Simulation summary

r2SCAN predicts that CrRh3Ga2 in Cmmm has a mean atomic volume of 14 Å³ per atom.
r2SCAN gives Sc3Ge7 in Cmmm a CIELAB lightness L* of 84, a colour parameter a* of 3, a CIELAB b* of 0.00 and a C*_ab of 3.